formula  space group  case  functional  remark  result  lab value
anatase (titanium dioxide)  -  -  HSE03  -  calculated energy band gap 3.28 eV  band gap 3.2 eV (anatase, bulk value)
hexagonal nickel(II) telluride  -  -  DFT (PBEsol)  -  mean Fermi speed 5.191 10⁵ m/s; in-plane Drude plasma frequency 5.598 eV; bare c-axis plasma frequency ωp,c 6.637 eV; ⟨ρλ⟩ (orientational average) 8.294 10⁻¹⁶ Ω m²; product of resistivity and electron mean free path in the ab plane 9.727 10⁻¹⁶ Ω m²; ρλ product along [001] 6.407 10⁻¹⁶ Ω m²  -
CuAu-ordered GaP0.5As0.5  P-4m2  -  DFT (PBEsol)  -  bulk modulus K 78 GPa  -
Zn2STe  P3m1  -3% biaxial strain in the (0001) plane, other dimensions held  DFT (PBE)  -  E_strained − E_unstrained 20.16 meV/atom; average in-plane stress (tensile positive) -4.332 GPa  -
wurtzite gallium nitride  P63mc  +1.5% biaxial strain in the (0001) plane, other dimensions held  DFT (PBEsol)  doubtful  average in-plane stress (tensile positive) 6.384 GPa  -
L12 MgAg3  -  -1.6% biaxial strain in the (001) plane  DFT (PBE)  -  density of states within about 0.2 eV of the Fermi energy 0.282 states/eV per atom; mean Fermi speed 12.22 10⁵ m/s; average in-plane stress (tensile positive) -0.939 GPa  -
zinc-blende InP  F-43m  -2.25% uniaxial strain along [001]  DFT (PBEsol)  -  hole effective mass (harmonic mean over directions) 0.106 m_0; E_strained − E_unstrained 2.239 meV/atom; uniaxial normal stress (compression negative) -1.212 GPa  unstrained InP (F-43m): hole mass 0.64 m_e (weighted average)
IrRhPt2  P3m1  -  DFT (PBEsol)  -  density of states within about 0.2 eV of the Fermi energy 1.431 states/eV per atom; mean Fermi speed 3.490 10⁵ m/s; G_VRH 109.6 GPa; Hill-averaged Young's modulus 293.8 GPa; single-crystal elastic constant C11 508.1 GPa; single-crystal elastic constant C12 218.9 GPa  -
γ-CuTi-type ZrAg  -  -  AM05  -  calculated energy band gap 0.00 eV  -
α-lithium oxide  -  -  r2SCAN meta-GGA  doubtful  hole effective mass (harmonic mean over directions) 1.410 m_0  -
K4BeSb2  R-3m  -  DFT (PBEsol)  doubtful  static relative permittivity 8.4  -
rock salt lithium chloride  -  -  DFT (PBE)  -  calculated energy band gap 6.47 eV  band gap 9.5 eV (NaCl structure, approximate value)
γ-molybdenum monocarbide  P-6m2  -  DFT (PBEsol)  without LO-TO splitting  top zone-centre optical mode 608 cm^-1  -
NiAg2Al  F-43m  on the lattice of NiCu2Al  PET-OMat-S (machine-learned potential)  -  single-crystal elastic constant C11 356.6 GPa; single-crystal elastic constant C12 361.1 GPa; single-crystal elastic constant C44 125.8 GPa  -
ordered CuI0.25Br0.75  P-43m  -  GFN1-xTB (tight binding)  -  bulk modulus K 51 GPa  -
D022 titanium trialuminide  -  -  DFT (PBE)  -  density of states within about 0.2 eV of the Fermi energy 0.442 states/eV per atom; mean Fermi speed 4.576 10⁵ m/s  -